DFT results

Compound & Space group & Functional & Bulk elastic modulus [GPa] \\
\hline
Bi₆CoO₁₂ & P-1 & r2SCAN & 70 \\
KCu₃As₂ & C2/m & r2SCAN+rVV10 & 53 \\
Mn4FeGe & Cmmm & r2SCAN & 105 \\
scandium chromite & R3c & r2SCAN+U & 204 \\